Crystal; Symmetry; System; Theory; Remark; Result
SnGe4Si; P3m1; In(Ge) center (site 7 of 8), sublattice concentration 1/24; DFT (PBE); doubtful; substitution energy 0.4 eV
V2AlC MAX phase; P63/mmc; -; DFT (PBEsol); -; volume 12 Å³ per atom